Compound & System & Functional & Be–O distance (6th nearest O among the neighbors of Be and of its original site) [Å] & Be–O stretching force constant for the 6th nearest O among the neighbors of Be and of its initial site [eV/Å²] \\
\hline
rutile stannic oxide & Be$_\text{Sn}$ defect, net charge -2, off-centre Be in the optimised geometry & r²SCAN & 2.66 & -1.5 \\